crystal & case & theory & remark & core-level O 1s binding energy (from the vacuum level of the adsorbate-free surface, calibrated to one measured line) [eV] & core-level O 1s binding-energy shift (relative to the substrate's own line) [eV] \\
\hline
amorphous HfO$_2$ with a surface OH density of 6.7 nm⁻² & surface O atom (bonded to H and Hf, and to Hf of the adsorbate; accepting an H bond from O; 2.1 Å below the adsorbate-free surface's top heavy atom) beside the adsorbed product of the step O-Hf(NMe2)3* + H2O → O-Hf(NMe2)2(OH)* + HNMe2 (earlier: Hf(NMe2)4 binds at O-H and loses NMe2 as HNMe2), coverage 0.84 per nm² & PBEsol ΔSCF on r2SCAN+rVV10 geometries & its lab check passed, but had no case like this; one small patch, and a learned potential made the glass; the product may have lower forms & 536.19 & 1.68 \\